Computed values

| Compound | Case | Functional | Remark | Change in adsorption energy relative to the clean surface (positive = weaker binding) [eV] |
|---|---|---|---|---|
| N$_{2}$H$_{4}$* on Ru(10-15) bearing 2.4 pre-adsorbed N,N′-dimethylacetamidinate (Me-amd) ligands per nm² | 1.69 nm² cell, Me-amd: N,N'-dimethylacetamidinate | optB88-vdW//rev-vdW-DF2 | the same calculation in rev-vdW-DF2 missed its lab check on clean surfaces; the clean surface's cell may differ in width | 0.55 |